interstitial oxygen near the interface between amorphous HfO2 and the underlying amorphous InGaZn4O7, 5.1 Å into the amorphous InGaZn4O7 from interface 2, bonded to 2 Ga + 2 Zn at charge 0, bonded to 2 Ga + 2 Zn at charge -2 by DFT-HSE06 (remark: one site in one model; the glass itself may hold the carrier; the defect moves or rebonds away from this site; this method missed its lab check; includes rebonding) -> mass-weighted displacement ΔQ between the charge states (0/-2) 12.8 amu^½ Å
Ga vacancy near the interface of coherently strained Al0.5Ga0.5N on GaN(0001), 1.0 Å into the GaN from interface 1, the Ga face, (0001), of GaN against Al0.5Ga0.5N, at a site bonded to 4 N by DFT-HSE06 (remark: one site in one model; the defect moves or rebonds away from this site; includes a wider rearrangement of the stack; this method missed its lab check; includes rebonding) -> mass-weighted displacement ΔQ between the charge states (+3/0) 11.7 amu^½ Å
ordered Hf0.5Zr0.5O2 in Pc, nitrogen substituting for oxygen, on the O site with 2 Hf + 1 Zr neighbours at a mean 2.11 Å, net spin 1 μB at charge +2 and 0 μB at charge +1, in a metastable form at charge +1 by DFT-r2SCAN -> mass-weighted displacement ΔQ between the charge states (+2/+1) 2.74 amu^½ Å, largest displacement of an atom between the charge states (+2/+1) 0.26 Å
rutile (titanium dioxide), gold substituting for titanium, net spin 0 μB at charge -1 and 1 μB at charge -2 by DFT-r2SCAN (remark: depends on the cell's size; a lower state was found) -> mass-weighted displacement ΔQ between the charge states (-1/-2) 1.45 amu^½ Å, largest displacement of an atom between the charge states (-1/-2) 0.13 Å
interstitial hydrogen near the interface between amorphous La2O3 and the underlying amorphous HfO2, 6.3 Å into the amorphous La2O3 from interface 2, bonded to 1 O at charge +1, bonded to 4 La at charge -1 by DFT-HSE06 (remark: one site in one model; its depth differs with its charge; this method missed its lab check; includes rebonding) -> mass-weighted displacement ΔQ between the charge states (+1/-1) 16.3 amu^½ Å
cubic diamond (carbon), substitutional chlorine impurity, net spin 2 μB at charge -1 and 1 μB at charge -2 by DD-r²SCAN -> mass-weighted displacement ΔQ between the charge states (-1/-2) 0.53 amu^½ Å, largest displacement of an atom between the charge states (-1/-2) 0.06 Å
wurtzite zinc oxide in P63mc, ruthenium substituting for zinc, net spin 5 μB at charge +1 and 4 μB at charge 0 by DFT-r2SCAN (remark: one charge would lose its carrier to a band) -> mass-weighted displacement ΔQ between the charge states (+1/0) 4.06 amu^½ Å, largest displacement of an atom between the charge states (+1/0) 0.33 Å
nitrogen substituting for oxygen near the interface of amorphous HfO2 on amorphous InGa3Zn2O8, 1.1 Å into the amorphous HfO2 from interface 1, at a site bonded to 3 Hf by DFT-HSE06 (remark: one site in one model; includes a wider rearrangement of the stack; not converged with the cell's size; this method missed its lab check; includes rebonding) -> mass-weighted displacement ΔQ between the charge states (+4/-1) 38.0 amu^½ Å